DFT results

When V$_2$MoGe$_2$ (space group P4/mbm) is calculated with PBEsol+DMFT, the maximum long-time d-shell magnetic moment in the paramagnetic phase is 0.330 μB, the largest equal-time local magnetic moment of any d shell is 1.908 μB and the quasiparticle mass renormalization is 1.317. We ran PBEsol on ZrPd$_2$Ag(110) surface (space group P4/mmm) (7.3-Å-thick slab) and found that its WF is 4.4 eV. When SrRhAuGa2 (space group Cmme) is calculated with HSE06, the density of states within about 0.4 eV of the Fermi energy is 0.323 states/eV per atom. We ran r2SCAN on the neutral Ir vacancy (V$_{Ir}$) in Ru$_2$IrSi$_3$ (space group P4/mmm) (24-atom supercell) and found that its average outward breathing displacement of the defect's nearest neighbours is -0.095 angstrom and its largest displacement magnitude among host-lattice atoms is 0.098 angstrom. We ran PBEsol on Ag2ZnTiSe4 (space group C2) and found that its V/N is 24 Å^3/atom. When BaZnGe$_3$ (space group I4mm) is calculated with BLYP (remark: doubtful: it includes the strain energy of another functional's geometry), the heat of formation is -0.3 eV/atom. When TaRuAu(110) surface (space group I4mm) (7.0-Å-thick slab) is calculated with PBEsol, the surface energy σ is 2.1 J m-2. When the (10-10) surface of Au2Cu (space group P-62m) (6.5 Å film) is calculated with r2SCAN, the mean distance to the closest neighbouring atom is 2.652 angstrom, the film thickness t from the outermost nuclear positions is 4.759 angstrom and the shortest interatomic distance is 2.584 angstrom. When Mg$_2$Pb$_3$S$_5$ (space group C2/m) is calculated with HSE06, the theoretical widest gap in the density of states around E$_F$ is 0.733 eV and the theoretical E$_{LUMO}$ − E$_{HOMO}$ is 0.733 eV. We ran LDA on a Li dopant on a C site (Li$_{C}$) in SiC$_2$N$_4$ (space group Pn$\bar{3}$m) (1 of 16 replaced) (remark: doubtful: it includes the strain energy of another functional's geometry) and found that its substitution energy is 4.0 eV. We ran r2SCAN on V$_3$Cu$_2$(001) surface (space group I4/mmm) (6.9-Å-thick slab) and found that its density of states within about 0.2 eV of the Fermi energy is 1.202 states/eV per atom. When a Li dopant on a Ga site (Li$_{Ga}$) in LaScGa$_2$ (space group P4/mmm) (doped with 12.5% lithium) is calculated with r2SCAN, the a-axis lattice constant is 3.544 angstrom, the c lattice constant is 7.172 angstrom, the mean dopant-site bond length (CN = 13) is 3.243 angstrom and the relative change in volume per atom is 0.341 %. We ran LDA on CsRb$_3$Ag$_2$PAs (space group Pm) (remark: doubtful: it includes the strain energy of another functional's geometry) and found that its ΔE$_{mix}$ vs. Amm2 Cs$_4$Ag$_2$PAs and Amm2 Rb$_4$Ag$_2$PAs is 5.138 meV/atom. When a N dopant on an O site (N$_{O}$) (site 1 of 2) in Na$_3$Ca$_2$TaO$_6$ (space group Fddd) (1 of 12 replaced) is calculated with r2SCAN+rVV10, the net magnetic moment of the simulation cell (spin only) is 1 μB and the max. atomic spin moment m$_s$ is 0.692 μB. We ran r2SCAN on neutral antisite Sc on the Al sublattice (Sc$_{Al}$) in Mg$_4$Sc$_5$Al (space group P4/mmm) (40-atom supercell) and found that its average outward breathing displacement of the defect's nearest neighbours is 0.084 angstrom and its largest displacement magnitude among host-lattice atoms is 0.095 angstrom. When the neutral Se vacancy (V$_{Se}$) in Pb$_4$S$_3$Se (space group Fmm2) (32-atom supercell) is calculated with r2SCAN, the average outward breathing displacement of the defect's nearest neighbours is -0.116 angstrom and the largest displacement magnitude among host-lattice atoms is 0.141 angstrom. We ran r2SCAN on Fe$_2$Ir$_3$(0001) surface (space group R$\bar{3}$m) (10.6-Å-thick slab) and found that its WF is 5.2 eV. We ran r2SCAN on Ca$_2$H$_3$Br(11$\bar{2}$0) surface (space group P$\bar{3}$m1) (11.6-Å-thick slab) and found that its theoretical minimum direct energy gap is 2.574 eV. We ran r2SCAN on Hg$_3$Mg$_6$SeS$_5$Te$_3$ (space group P31m) and found that its V/N is 27 Å^3/atom. We ran PBEsol on a neutral Ni vacancy (next to 4 Mn and 8 Ni) in CrMnNi6 (space group P4/mmm) (32-atom cell) and found that its density of states within about 0.4 eV of the Fermi energy is 1.159 states/eV per atom, its spin polarization near the Fermi level is 41.03 %, its net magnetic moment of the simulation cell (spin only) is 22.91 μB and its max. atomic spin moment m$_s$ is 3.340 μB. When a Pd dopant on a Cu site (Pd$_{Cu}$) (site 2 of 2) in Cu$_3$Al (space group I4/mmm) (doped with 6.67% palladium) is calculated with r2SCAN, the density of states within about 0.4 eV of the Fermi energy is 0.294 states/eV per atom. We ran vdW-DF3-opt1 on SrMg$_2$Pt(11$\bar{2}$0) surface (space group R3m) (13.8-Å-thick slab) (remark: doubtful: it includes the strain energy of another functional's geometry) and found that its surface energy σ is 0.8 J m-2. We ran HISS on Zr$_2$CrN$_3$(010) surface (space group Immm) (6.7-Å-thick slab) and found that its theoretical band gap is 0.0 eV. When NbW$_4$ (space group C2/m) is calculated with r2SCAN, the shortest interatomic distance is 2.728 angstrom.